Simulation summary

NH2/NH-terminated β-Si3N4(0001) (6.0 NH2 nm⁻², 6.0 NH nm⁻²), band of the skeletal bend at C bonded to O and Ru (mixed with the antisymmetric Ru-C stretch of C bonded to O and Ru; skeletal bend at Ru bonded to six C and N; the lower in wavenumber of 2 such; one mode per cell) at the reacting site after the step Ru(chd)(CO)3 → Ru(chd)(CO)2* + CO (chd = 1,3-cyclohexadiene), cell area 1.5 nm² by r2SCAN+rVV10 (remark: not checked against measurements; the product may have lower forms) → IIR per cell (E ⊥ surface) 0.0 km/mol
α-Al2O3(0001) surface without adsorbates, band of the rock of CH3 bonded to Si (the lower in wavenumber of 2 such; one mode per cell) at the reacting site after the step SiMe2(NMe2)2 → SiMe2(NMe2)* + NMe2*, cell area 1.4 nm² by GGA-PBEsol (remark: not checked against measurements; other bonds also changed, which the equation doesn't show; the product may have lower forms) → IIR per cell (E ⊥ surface) 0.4 km/mol
(101)-oriented alpha-cristobalite SiO2 with 4.9 Q3 Si-OH surface sites per nm², band of the O-H stretch of weakly hydrogen-bonded OH bonded to Si (mixed with the O-H stretch of weakly hydrogen-bonded OH bonded to Hf and Si; one mode per cell) at the reacting site after the step O-HfBr3* + H → O-HfBr2* + HBr (earlier: HfBr4 binds at O-H and loses Br as HBr), cell area 1.6 nm² by rev-vdW-DF2 (remark: not checked against measurements; the product may have lower forms) → IIR per cell (E ⊥ surface) 130 km/mol
H-terminated Si(110) (apart from the reaction site), band of the bend of SiH bonded to three Si (4 modes per cell) at the reacting site after the step Ga(CH3)3(g) → Ga(CH3)2* + CH3* (at two bonded surface atoms (bare Si and bare Si)), cell area 1.3 nm² by rev-vdW-DF2 (remark: not checked against measurements; the product may have lower forms) → IIR per cell (E ⊥ surface) 3.3 km/mol